Relaxed structures from a DFT study of the reaction H(g) + F* → HF(g) (abstraction by a radical) at a surface Ge atom on F-covered Ge(001)-2×1

They can include metastable forms and reference structures, such as a clean host or a free molecule. Learned potentials proposed many of the starting structures, and made any amorphous part.

A slab (F16Ge112H32), relaxed in r2SCAN+rVV10 with the first 64 atoms held:
160
Lattice="16.001 0 0 0 16.001 0 0 0 27.5" pbc="T T F"
H 2 0.829 6
H 6 0.829 6
H 10.001 0.829 6
H 14.001 0.829 6
H 2 3.171 6
H 6 3.171 6
H 10.001 3.171 6
H 14.001 3.171 6
H 2 4.829 6
H 6 4.829 6
H 10.001 4.829 6
H 14.001 4.829 6
H 2 7.171 6
H 6 7.171 6
H 10.001 7.171 6
H 14.001 7.171 6
H 2 8.83 6
H 6 8.83 6
H 10.001 8.83 6
H 14.001 8.83 6
H 2 11.172 6
H 6 11.172 6
H 10.001 11.172 6
H 14.001 11.172 6
H 2 12.83 6
H 6 12.83 6
H 10.001 12.83 6
H 14.001 12.83 6
H 2 15.172 6
H 6 15.172 6
H 10.001 15.172 6
H 14.001 15.172 6
Ge 2 2 7
Ge 6 2 7
Ge 10.001 2 7
Ge 14.001 2 7
Ge 2 6 7
Ge 6 6 7
Ge 10.001 6 7
Ge 14.001 6 7
Ge 2 10.001 7
Ge 6 10.001 7
Ge 10.001 10.001 7
Ge 14.001 10.001 7
Ge 2 14.001 7
Ge 6 14.001 7
Ge 10.001 14.001 7
Ge 14.001 14.001 7
Ge 0 2 8.414
Ge 4 2 8.414
Ge 8.001 2 8.414
Ge 12.001 2 8.414
Ge 0 6 8.414
Ge 4 6 8.414
Ge 8.001 6 8.414
Ge 12.001 6 8.414
Ge 0 10.001 8.414
Ge 4 10.001 8.414
Ge 8.001 10.001 8.414
Ge 12.001 10.001 8.414
Ge 0 14.001 8.414
Ge 4 14.001 8.414
Ge 8.001 14.001 8.414
Ge 12.001 14.001 8.414
Ge 4.025 0 9.823
Ge 7.976 0 9.823
Ge 12.025 0 9.823
Ge 15.976 0 9.823
Ge 4.024 4 9.823
Ge 7.976 4.001 9.823
Ge 12.025 4 9.823
Ge 15.976 4 9.823
Ge 4.025 8 9.823
Ge 7.976 8.001 9.823
Ge 12.025 8 9.823
Ge 15.976 8.001 9.823
Ge 4.024 12.001 9.823
Ge 7.976 12.001 9.823
Ge 12.025 12 9.823
Ge 15.976 12.001 9.823
Ge 2 0 11.167
Ge 10 0 11.167
Ge 1.999 4 11.167
Ge 10 4 11.167
Ge 2 8 11.168
Ge 10.001 8.001 11.167
Ge 2 12.001 11.167
Ge 10.001 12.001 11.167
Ge 6 0 11.302
Ge 14.001 0 11.302
Ge 6 4 11.302
Ge 14.001 4 11.302
Ge 6 8.001 11.302
Ge 14.001 8 11.302
Ge 6 12.001 11.302
Ge 14.001 12 11.302
Ge 1.999 2 12.549
Ge 10 2 12.549
Ge 1.999 6 12.549
Ge 10 6 12.548
Ge 2 10.001 12.549
Ge 10.001 10.001 12.548
Ge 2 14.001 12.549
Ge 10 14.001 12.549
Ge 6 2 12.754
Ge 14 2 12.754
Ge 6 6.001 12.754
Ge 14 6 12.754
Ge 6 10.001 12.754
Ge 14.001 10 12.754
Ge 6 14.001 12.754
Ge 14.001 14 12.754
Ge 0.074 2 14.084
Ge 3.925 2 14.083
Ge 8.074 2 14.083
Ge 11.925 2 14.083
Ge 0.074 5.999 14.083
Ge 3.925 6 14.083
Ge 8.075 6 14.083
Ge 11.925 6 14.083
Ge 0.075 10 14.083
Ge 3.925 10.001 14.084
Ge 8.075 10.001 14.083
Ge 11.926 10 14.083
Ge 0.075 14 14.083
Ge 3.925 14.001 14.084
Ge 8.075 14.001 14.083
Ge 11.926 14.001 14.083
Ge 0.738 -0.001 15.321
Ge 3.261 0 15.321
Ge 8.739 0 15.321
Ge 11.262 0 15.321
Ge 0.738 3.999 15.322
Ge 3.261 4.001 15.322
Ge 8.739 4 15.321
Ge 11.262 4 15.321
Ge 0.738 8 15.321
Ge 3.261 8.001 15.321
Ge 8.739 8 15.321
Ge 11.262 8 15.321
Ge 0.738 12 15.322
Ge 3.262 12.001 15.322
Ge 8.739 12.001 15.321
Ge 11.262 12.001 15.321
F 0.122 0 16.941
F 3.878 0 16.941
F 8.123 0.001 16.941
F 11.877 -0.001 16.941
F 0.123 4 16.942
F 3.876 4.001 16.942
F 8.123 4.002 16.941
F 11.878 4 16.941
F 0.122 8 16.94
F 3.878 8.001 16.941
F 8.123 8.002 16.941
F 11.877 8 16.941
F 0.123 12.001 16.941
F 3.877 12.001 16.942
F 8.123 12.002 16.941
F 11.878 11.999 16.941

A slab (F15Ge112H32, net moment 1 μB), relaxed in r2SCAN+rVV10 with the first 64 atoms held:
159
Lattice="16.001 0 0 0 16.001 0 0 0 27.5" pbc="T T F"
H 2 0.829 6
H 6 0.829 6
H 10.001 0.829 6
H 14.001 0.829 6
H 2 3.171 6
H 6 3.171 6
H 10.001 3.171 6
H 14.001 3.171 6
H 2 4.829 6
H 6 4.829 6
H 10.001 4.829 6
H 14.001 4.829 6
H 2 7.171 6
H 6 7.171 6
H 10.001 7.171 6
H 14.001 7.171 6
H 2 8.83 6
H 6 8.83 6
H 10.001 8.83 6
H 14.001 8.83 6
H 2 11.172 6
H 6 11.172 6
H 10.001 11.172 6
H 14.001 11.172 6
H 2 12.83 6
H 6 12.83 6
H 10.001 12.83 6
H 14.001 12.83 6
H 2 15.172 6
H 6 15.172 6
H 10.001 15.172 6
H 14.001 15.172 6
Ge 2 2 7
Ge 6 2 7
Ge 10.001 2 7
Ge 14.001 2 7
Ge 2 6 7
Ge 6 6 7
Ge 10.001 6 7
Ge 14.001 6 7
Ge 2 10.001 7
Ge 6 10.001 7
Ge 10.001 10.001 7
Ge 14.001 10.001 7
Ge 2 14.001 7
Ge 6 14.001 7
Ge 10.001 14.001 7
Ge 14.001 14.001 7
Ge 0 2 8.414
Ge 4 2 8.414
Ge 8.001 2 8.414
Ge 12.001 2 8.414
Ge 0 6 8.414
Ge 4 6 8.414
Ge 8.001 6 8.414
Ge 12.001 6 8.414
Ge 0 10.001 8.414
Ge 4 10.001 8.414
Ge 8.001 10.001 8.414
Ge 12.001 10.001 8.414
Ge 0 14.001 8.414
Ge 4 14.001 8.414
Ge 8.001 14.001 8.414
Ge 12.001 14.001 8.414
Ge 4.024 0 9.822
Ge 7.975 0 9.822
Ge 12.025 0 9.823
Ge 15.976 0 9.823
Ge 4.027 4.001 9.824
Ge 7.977 4 9.823
Ge 12.025 4.001 9.824
Ge 15.976 4 9.823
Ge 4.025 8 9.821
Ge 7.975 8.001 9.822
Ge 12.027 8 9.821
Ge 15.975 8.001 9.822
Ge 4.027 12 9.824
Ge 7.977 12.001 9.823
Ge 12.026 12 9.824
Ge 15.976 12.001 9.823
Ge 1.999 0 11.167
Ge 9.999 0 11.166
Ge 2 4 11.166
Ge 9.999 3.998 11.17
Ge 2 8 11.164
Ge 10.001 8 11.163
Ge 2 12.001 11.166
Ge 9.999 12.003 11.17
Ge 5.999 0 11.3
Ge 14 0 11.303
Ge 6.004 4.002 11.305
Ge 14.001 4.001 11.303
Ge 5.999 8.001 11.299
Ge 14.001 8.001 11.302
Ge 6.004 11.999 11.305
Ge 14.001 12 11.303
Ge 1.999 2 12.548
Ge 9.999 1.998 12.548
Ge 1.999 6.001 12.545
Ge 10.008 6.007 12.547
Ge 1.999 10.001 12.545
Ge 10.008 9.994 12.547
Ge 2 14.001 12.548
Ge 9.999 14.003 12.548
Ge 6.001 1.999 12.752
Ge 13.999 2 12.755
Ge 6.009 6.006 12.755
Ge 13.999 6.002 12.755
Ge 6.009 9.996 12.755
Ge 13.999 9.999 12.755
Ge 6.001 14.002 12.752
Ge 13.999 14.001 12.755
Ge 0.074 2 14.083
Ge 3.926 2 14.081
Ge 8.073 2 14.083
Ge 11.924 2.001 14.083
Ge 0.075 6.001 14.083
Ge 3.928 6 14.074
Ge 8.082 6.044 14.087
Ge 11.926 6.003 14.086
Ge 0.075 9.999 14.083
Ge 3.928 10.002 14.073
Ge 8.083 9.956 14.087
Ge 11.926 9.998 14.087
Ge 0.074 14 14.083
Ge 3.926 14.002 14.081
Ge 8.073 14 14.083
Ge 11.924 14.001 14.083
Ge 0.739 -0.001 15.32
Ge 3.261 0.001 15.319
Ge 8.738 -0.001 15.322
Ge 11.261 0.001 15.32
Ge 0.741 4 15.319
Ge 3.264 4.003 15.315
Ge 8.729 4.018 15.297
Ge 11.251 4.002 15.314
Ge 0.743 8 15.321
Ge 3.266 8.001 15.31
Ge 11.228 8.001 15.317
Ge 0.741 12 15.319
Ge 3.264 11.999 15.315
Ge 8.729 11.982 15.297
Ge 11.251 12 15.314
Ge 8.702 8 15.434
F 0.127 0 16.942
F 3.876 0 16.94
F 8.124 0 16.944
F 11.875 0.001 16.941
F 0.131 4.001 16.942
F 3.883 4.01 16.935
F 8.12 4.036 16.924
F 11.852 4.002 16.941
F 0.137 8 16.945
F 3.907 8.001 16.924
F 11.887 8.001 16.923
F 0.131 11.999 16.942
F 3.883 11.991 16.935
F 8.121 11.964 16.924
F 11.852 12 16.941

A slab (F16Ge112H32), relaxed in r2SCAN+rVV10 with the first 64 atoms held:
160
Lattice="16.001 0 0 0 16.001 0 0 0 25" pbc="T T F"
H 2 0.829 6
H 6 0.829 6
H 10.001 0.829 6
H 14.001 0.829 6
H 2 3.171 6
H 6 3.171 6
H 10.001 3.171 6
H 14.001 3.171 6
H 2 4.829 6
H 6 4.829 6
H 10.001 4.829 6
H 14.001 4.829 6
H 2 7.171 6
H 6 7.171 6
H 10.001 7.171 6
H 14.001 7.171 6
H 2 8.83 6
H 6 8.83 6
H 10.001 8.83 6
H 14.001 8.83 6
H 2 11.172 6
H 6 11.172 6
H 10.001 11.172 6
H 14.001 11.172 6
H 2 12.83 6
H 6 12.83 6
H 10.001 12.83 6
H 14.001 12.83 6
H 2 15.172 6
H 6 15.172 6
H 10.001 15.172 6
H 14.001 15.172 6
Ge 2 2 7
Ge 6 2 7
Ge 10.001 2 7
Ge 14.001 2 7
Ge 2 6 7
Ge 6 6 7
Ge 10.001 6 7
Ge 14.001 6 7
Ge 2 10.001 7
Ge 6 10.001 7
Ge 10.001 10.001 7
Ge 14.001 10.001 7
Ge 2 14.001 7
Ge 6 14.001 7
Ge 10.001 14.001 7
Ge 14.001 14.001 7
Ge 0 2 8.414
Ge 4 2 8.414
Ge 8.001 2 8.414
Ge 12.001 2 8.414
Ge 0 6 8.414
Ge 4 6 8.414
Ge 8.001 6 8.414
Ge 12.001 6 8.414
Ge 0 10.001 8.414
Ge 4 10.001 8.414
Ge 8.001 10.001 8.414
Ge 12.001 10.001 8.414
Ge 0 14.001 8.414
Ge 4 14.001 8.414
Ge 8.001 14.001 8.414
Ge 12.001 14.001 8.414
Ge 4.025 0 9.823
Ge 7.976 0 9.823
Ge 12.025 0 9.823
Ge 15.976 0 9.823
Ge 4.024 4 9.823
Ge 7.976 4.001 9.823
Ge 12.025 4 9.823
Ge 15.976 4 9.823
Ge 4.025 8 9.823
Ge 7.976 8.001 9.823
Ge 12.025 8 9.823
Ge 15.976 8.001 9.823
Ge 4.024 12.001 9.823
Ge 7.976 12.001 9.823
Ge 12.025 12 9.823
Ge 15.976 12.001 9.823
Ge 2 0 11.167
Ge 10 0 11.167
Ge 1.999 4 11.167
Ge 10 4 11.167
Ge 2 8 11.168
Ge 10.001 8.001 11.167
Ge 2 12.001 11.167
Ge 10.001 12.001 11.167
Ge 6 0 11.302
Ge 14.001 0 11.302
Ge 6 4 11.302
Ge 14.001 4 11.302
Ge 6 8.001 11.302
Ge 14.001 8 11.302
Ge 6 12.001 11.302
Ge 14.001 12 11.302
Ge 1.999 2 12.549
Ge 10 2 12.548
Ge 1.999 6 12.549
Ge 10 6 12.548
Ge 2 10.001 12.549
Ge 10.001 10.001 12.548
Ge 2 14.001 12.549
Ge 10 14.001 12.549
Ge 6 2 12.754
Ge 14 2 12.754
Ge 6 6.001 12.754
Ge 14 6 12.754
Ge 6 10.001 12.754
Ge 14.001 10 12.754
Ge 6 14.001 12.754
Ge 14.001 14 12.754
Ge 0.074 2 14.084
Ge 3.925 2 14.083
Ge 8.074 2 14.083
Ge 11.925 2 14.083
Ge 0.074 5.999 14.083
Ge 3.925 6 14.083
Ge 8.075 6 14.083
Ge 11.925 6 14.083
Ge 0.075 10 14.083
Ge 3.925 10.001 14.083
Ge 8.075 10.001 14.083
Ge 11.926 10 14.083
Ge 0.075 14 14.083
Ge 3.925 14.001 14.083
Ge 8.075 14.001 14.083
Ge 11.926 14.001 14.083
Ge 0.738 -0.001 15.321
Ge 3.261 0 15.321
Ge 8.739 0 15.321
Ge 11.262 0 15.321
Ge 0.738 3.999 15.322
Ge 3.261 4.001 15.321
Ge 8.739 4 15.321
Ge 11.262 4 15.321
Ge 0.738 8 15.321
Ge 3.261 8.001 15.321
Ge 8.739 8 15.321
Ge 11.262 8 15.321
Ge 0.738 12 15.321
Ge 3.262 12.001 15.322
Ge 8.739 12.001 15.321
Ge 11.262 12.001 15.321
F 0.122 0 16.941
F 3.878 0 16.941
F 8.123 0.001 16.941
F 11.878 -0.001 16.941
F 0.123 4 16.942
F 3.876 4.001 16.941
F 8.123 4.002 16.941
F 11.878 4 16.941
F 0.122 8 16.94
F 3.878 8.001 16.94
F 8.123 8.002 16.941
F 11.878 8 16.941
F 0.123 12.001 16.941
F 3.877 12.001 16.942
F 8.123 12.002 16.941
F 11.878 11.999 16.941

A slab (F15Ge112H32, net moment 1 μB), relaxed in r2SCAN+rVV10 with the first 64 atoms held:
159
Lattice="16.001 0 0 0 16.001 0 0 0 25" pbc="T T F"
H 2 0.829 6
H 6 0.829 6
H 10.001 0.829 6
H 14.001 0.829 6
H 2 3.171 6
H 6 3.171 6
H 10.001 3.171 6
H 14.001 3.171 6
H 2 4.829 6
H 6 4.829 6
H 10.001 4.829 6
H 14.001 4.829 6
H 2 7.171 6
H 6 7.171 6
H 10.001 7.171 6
H 14.001 7.171 6
H 2 8.83 6
H 6 8.83 6
H 10.001 8.83 6
H 14.001 8.83 6
H 2 11.172 6
H 6 11.172 6
H 10.001 11.172 6
H 14.001 11.172 6
H 2 12.83 6
H 6 12.83 6
H 10.001 12.83 6
H 14.001 12.83 6
H 2 15.172 6
H 6 15.172 6
H 10.001 15.172 6
H 14.001 15.172 6
Ge 2 2 7
Ge 6 2 7
Ge 10.001 2 7
Ge 14.001 2 7
Ge 2 6 7
Ge 6 6 7
Ge 10.001 6 7
Ge 14.001 6 7
Ge 2 10.001 7
Ge 6 10.001 7
Ge 10.001 10.001 7
Ge 14.001 10.001 7
Ge 2 14.001 7
Ge 6 14.001 7
Ge 10.001 14.001 7
Ge 14.001 14.001 7
Ge 0 2 8.414
Ge 4 2 8.414
Ge 8.001 2 8.414
Ge 12.001 2 8.414
Ge 0 6 8.414
Ge 4 6 8.414
Ge 8.001 6 8.414
Ge 12.001 6 8.414
Ge 0 10.001 8.414
Ge 4 10.001 8.414
Ge 8.001 10.001 8.414
Ge 12.001 10.001 8.414
Ge 0 14.001 8.414
Ge 4 14.001 8.414
Ge 8.001 14.001 8.414
Ge 12.001 14.001 8.414
Ge 4.024 0 9.822
Ge 7.975 0 9.822
Ge 12.025 0 9.823
Ge 15.976 0 9.823
Ge 4.027 4.001 9.824
Ge 7.977 4 9.823
Ge 12.025 4.001 9.824
Ge 15.976 4 9.823
Ge 4.025 8 9.821
Ge 7.975 8.001 9.822
Ge 12.027 8 9.821
Ge 15.975 8.001 9.822
Ge 4.027 12 9.824
Ge 7.977 12.001 9.823
Ge 12.026 12 9.824
Ge 15.976 12.001 9.823
Ge 1.999 0 11.167
Ge 9.999 0 11.166
Ge 2 4 11.166
Ge 9.999 3.998 11.17
Ge 2 8 11.164
Ge 10.001 8 11.163
Ge 2 12.001 11.166
Ge 9.999 12.003 11.17
Ge 5.999 0 11.3
Ge 14 0 11.303
Ge 6.004 4.002 11.305
Ge 14.001 4.001 11.303
Ge 5.999 8.001 11.299
Ge 14.001 8.001 11.302
Ge 6.004 11.999 11.305
Ge 14.001 12 11.303
Ge 1.999 2 12.548
Ge 9.999 1.998 12.548
Ge 1.999 6.001 12.545
Ge 10.008 6.007 12.547
Ge 1.999 10.001 12.545
Ge 10.008 9.994 12.547
Ge 2 14.001 12.548
Ge 9.999 14.003 12.548
Ge 6.001 1.999 12.752
Ge 13.999 2 12.755
Ge 6.009 6.006 12.755
Ge 13.999 6.002 12.755
Ge 6.009 9.996 12.755
Ge 13.999 9.999 12.755
Ge 6.001 14.002 12.752
Ge 13.999 14.001 12.755
Ge 0.074 2 14.083
Ge 3.926 2 14.081
Ge 8.073 2 14.083
Ge 11.924 2.001 14.083
Ge 0.075 6.001 14.083
Ge 3.928 6 14.074
Ge 8.082 6.044 14.087
Ge 11.926 6.003 14.086
Ge 0.075 9.999 14.083
Ge 3.928 10.002 14.073
Ge 8.083 9.956 14.087
Ge 11.926 9.998 14.087
Ge 0.074 14 14.083
Ge 3.926 14.002 14.081
Ge 8.073 14 14.083
Ge 11.924 14.001 14.083
Ge 0.739 -0.001 15.32
Ge 3.261 0.001 15.319
Ge 8.738 -0.001 15.322
Ge 11.261 0.001 15.32
Ge 0.741 4 15.319
Ge 3.264 4.003 15.315
Ge 8.729 4.018 15.297
Ge 11.251 4.002 15.314
Ge 0.743 8 15.321
Ge 3.266 8.001 15.31
Ge 11.228 8.001 15.317
Ge 0.741 12 15.319
Ge 3.264 11.999 15.315
Ge 8.729 11.982 15.297
Ge 11.251 12 15.314
Ge 8.702 8 15.434
F 0.127 0 16.942
F 3.876 0 16.94
F 8.124 0 16.944
F 11.875 0.001 16.941
F 0.131 4.001 16.942
F 3.883 4.01 16.935
F 8.12 4.036 16.924
F 11.852 4.002 16.941
F 0.137 8 16.945
F 3.907 8.001 16.924
F 11.887 8.001 16.923
F 0.131 11.999 16.942
F 3.883 11.992 16.935
F 8.121 11.964 16.924
F 11.852 12 16.941
